Computed values

r2SCAN meta-GGA run on TlGaTi4O10 [I4/m], (110) surface finished: surface energy = 0.5 J/m²
r2SCAN meta-GGA run on rhombohedral Zr2WRe3 [R-3, No. 148], (01-12) slab finished: surface energy = 3.0 J/m²
r2SCAN meta-GGA run on Sr2Al2S5 [Cmcm], (110) surface finished: surface energy = 0.3 J/m²
r2SCAN meta-GGA run on tetragonal Ni2AlSi [P4/mmm, No. 123], (103) slab, no spin finished: surface energy = 1.6 J/m²
r2SCAN meta-GGA run on cubic TiPd4Zn3 [Im-3m, No. 229], (111) slab finished: surface energy = 1.5 J/m²
r2SCAN meta-GGA run on orthorhombic Y3GaO6 [Cmc2_1, No. 36], (110) slab finished: surface energy = 1.1 J/m²
r2SCAN meta-GGA run on tetragonal TaNi2Ru [P4_2/mmc, No. 131], (100) slab finished: surface energy = 3.0 J/m²
r2SCAN+rVV10 run on monoclinic Tl6HgMoP8O16F16 [C2/m, No. 12], (22-1) slab (remark: perhaps lowered by a distortion) finished: surface energy = 0.2 J/m²
r2SCAN meta-GGA run on rhombohedral Sr3MgZrO6 [R-3c, No. 167], (10-14) slab (remark: perhaps lowered by a distortion) finished: surface energy = 1.1 J/m²
r2SCAN+D4 run on Hf2GeTe2 [P63/mmc], (0001) surface finished: surface energy = 0.2 J/m²
r2SCAN+rVV10 run on tetragonal NdAgCl4 [P4/nbm, No. 125], (100) slab finished: surface energy = 0.4 J/m²
r2SCAN meta-GGA run on tetragonal Be2SnSiP4 [I-4, No. 82], (121) slab finished: surface energy = 1.1 J/m²
DFT (PBEsol) run on NiB [P63/mmc], (10-13) surface, no spin (remark: perhaps lowered by a distortion) finished: surface energy = 1.1 J/m²
r2SCAN+rVV10 run on orthorhombic CuAlS2 [Pna2_1, No. 33], (011) slab finished: surface energy = 0.8 J/m²
r2SCAN meta-GGA run on trigonal Ti10GaSb6 [P-31m, No. 162], (0001) slab finished: surface energy = 1.2 J/m²
r2SCAN meta-GGA run on TaNb4C5 [Immm], (010) surface finished: surface energy = 1.6 J/m²
r2SCAN meta-GGA run on Zr2AlN MAX phase, (10-11) slab finished: surface energy = 1.7 J/m²
r2SCAN meta-GGA run on rhombohedral PbCoMnF6 [R3, No. 146], (02-21) slab finished: surface energy = 0.5 J/m²
r2SCAN meta-GGA run on triclinic AgInZrF8 [P-1, No. 2], (110) slab finished: surface energy = 0.5 J/m²
r2SCAN meta-GGA run on Cu5InSi2Se8 [P1], (11-1) surface finished: surface energy = 0.4 J/m²
r2SCAN+rVV10 run on Ac2O2Te [I4/mmm], (105) surface finished: surface energy = 0.9 J/m²
r2SCAN+U run on WMoO6 [P21/c], (010) surface (remark: perhaps lowered by a distortion) finished: surface energy = 0.6 J/m²
r2SCAN meta-GGA run on Ho7Pt3 [P63mc], (10-11) surface finished: surface energy = 1.1 J/m²
r2SCAN meta-GGA run on Lu2Zn4HfO4S5 [C222], (601) surface finished: surface energy = 0.8 J/m²